Crystal & Space group & Case & measured & Method & Remark & Calculated band gap [eV] \\
\hline
Ag₃Ga & Pm-3m, cubic & ε_biax = -0.8% in the (111) plane & - & DFT-r2SCAN & - & 0.00 \\
TiP4 & C2/m & on the lattice of VP4 & - & HISS & - & 0.00 \\
Ca₃VN₃ & Cmcm, orthorhombic & - & - & DFT-HSE06 & - & 1.90 \\
LuTiNO₂ & I2₁2₁2₁, orthorhombic & - & - & DFT-HSE06 & - & 2.48 \\
HfZr3Pd2 & P4mm & at 4 GPa & - & DFT-HSE06 & - & 0.00 \\
PtHg₂Zn₃ & P4/mmm, tetragonal & - & - & DFT-r2SCAN & - & 0.00 \\
Nb₃Mo₂ & Fmmm, orthorhombic & - & - & DFT-HSE06 & - & 0.00 \\
TlAsF6 & R-3m & - & - & DFT-HSE06 & - & 6.17 \\
Mo3Rh2Co & P-6m2 & at 8 GPa & - & DFT-PBEsol & - & 0.00 \\
Mg2Bi2S4IBr & Cm & - & - & r²SCANh & - & 2.96 \\
strontium hafnium oxide & Cmcm, orthorhombic & ε_biax = -1% in the (001) plane & unstrained SrHfO3 (cubic perovskite, Pm-3m): band gap = 6.1 eV & DFT (LDA) & - & 3.77 \\
BSi₂As & I-42d, tetragonal & ε_biax = -0.75% in the (001) plane & - & B3PW91 & doubtful & 1.08 \\
LiGeP & P3m1, trigonal & - & - & GW (G0W0 from HSE06) & - & 1.11 \\
In₃Sb₂ & P-3m1, trigonal & - & - & SOGGA11 & - & 0.00 \\
KAgTe & P6₃/mmc, hexagonal & - & - & vdW-DF3-opt1 & - & 0.36 \\
B₇NAs₆ & I-4m2, tetragonal & - & - & mTASK & - & 0.85 \\
Al₆As₅Sb & Pmm2, orthorhombic & with the lattice vectors of Ga₆As₅Sb & - & TASK & - & 1.75 \\
V₄PdZn & P4/mmm, tetragonal & with the lattice vectors of V₄NiZn & - & DFT-HSE06 & - & 0.00 \\
Zr2N2Se & P63/mmc & +1% biaxial strain in the (0001) plane, other dimensions held & - & AM05 & - & 0.31 \\
WMoPt2 & I4/mmm & - & - & DFT-HSE06 & - & 0.00 \\
NbRuSi & P-6m2, hexagonal & with the lattice vectors of NbRuGe & unstrained NbRuSi (TiFeSi type, oI36, Ima2): band gap = 0 eV (a metal, no gap) & DFT-PBEsol & - & 0.00 \\
K2NiF4-type dibarium stannate & - & ε_biax = +0.8% in the (001) plane & - & WC & - & 2.68 \\
CSbO3 & R-3m & - & - & HSE06+D3 & - & 2.66 \\
Cu2Al2S3Te & C2 & +1.5% biaxial strain in the (100) plane & - & MVS & - & 1.80 \\
CsHg₂InSe₄ & I222, orthorhombic & - & - & AM05 & - & 1.60 \\
Al3InP2AsSb & P1 & - & - & evGW0@r²SCAN & - & 1.94 \\
FeGa2Se4 & I-42m & - & - & DFT (LDA) & - & 0.00 \\
cadmium carbodiimide & R-3m, rhombohedral & +1.5% axial strain along [11-20] at fixed cross-section & - & optB86b-vdW & - & 2.24 \\
RhAg₅ & P4/mmm, tetragonal & - & - & PBEsol+DMFT & - & 0.00 \\
Mg₃HgTe₄ & P-43m, cubic & at a pressure of 8 GPa & - & rSCAN & - & 1.87 \\
Ba₄Mg₃ZnGe₄ & I-42m, tetragonal & - & - & DFT-HSE06 & - & 0.00 \\
NaIn3P2Te2 & P-4m2 & - & - & HISS+SOC & - & 1.48 \\